Formula & System & Method & Remark & Result \\
\hline
AlN(0001), with three F for every four top Al atoms & C atom (bonded to 3 H and N; C-N 1.45 Å; one of 6 alike) of intact adsorbed Hf(NMe2)4, coverage 1.00 per nm² & PBEsol ΔSCF on r²SCAN+rVV10 geometries & its lab check passed, but had no case like this; the slab has an unscreened polarization field; partly dissociated, with a bond stretched by over 18%; the slab's own field lowers the top's lines by roughly 0.55 eV against the substrate's; a bond of the surface opens & core-level C 1s binding energy (from the vacuum level of the adsorbate-free surface, calibrated to one measured line) 291.29 eV \\
reaction Ti(CH3CH(CH3)O)4* → Ti(CH3CH(CH3)O)3(CH3C(CH3)O)* + H* on Si-terminated C54-TiSi2(111) precovered with 7.7 CH3 per nm² & 1.82 nm² surface supercell & rev-vdW-DF2 & this method missed its lab check on clean surfaces' barriers; the surface itself rearranges; a lower path may have been missed & energy of the transition state relative to the gas-phase reactant 1.31 eV \\